Calculated properties

Calculations on CrVCo₄Al₂ (R3̄m, #166) with PET-OMat-S (machine-learned potential) yield a Hill shear modulus of 105.5 GPa, an isotropic Young's modulus in the Voigt–Reuss–Hill (VRH) scheme of 267.8 GPa, an elastic modulus C11 of 343.6 GPa, an elastic modulus C12 of 125.5 GPa, an elastic modulus C13 of 108.4 GPa and an elastic modulus C33 of 367.4 GPa.
With rVV10, we obtain for C₄Br₄S₃ (P1̄, #2) a Hill shear modulus of 6.16 GPa, an isotropic Young's modulus in the Voigt–Reuss–Hill (VRH) scheme of 16.27 GPa and a Poisson's ratio (Hill) of 0.320.
With PET-OMAD-S (machine-learned potential), we obtain for NaCuI₆ (P1̄, #2) a Hill shear modulus of 5.11 GPa, an isotropic Young's modulus in the Voigt–Reuss–Hill (VRH) scheme of 12.70 GPa, a Poisson's ratio (Hill) of 0.241, a vL (polycrystal) of 1.830 km s⁻¹, an aggregate shear-wave velocity VS of 1.068 km s⁻¹ and a θD from elastic constants of 103.8 K.
Calculations on TaMoCo₅Cu (P4/mmm, #123) with MACE-MPA-0 (machine-learned potential) yield a Hill shear modulus of 109.9 GPa, an isotropic Young's modulus in the Voigt–Reuss–Hill (VRH) scheme of 284.1 GPa, an elastic modulus C11 of 338.4 GPa, an elastic modulus C12 of 151.1 GPa, an elastic modulus C13 of 183.9 GPa and an elastic modulus C33 of 339.0 GPa.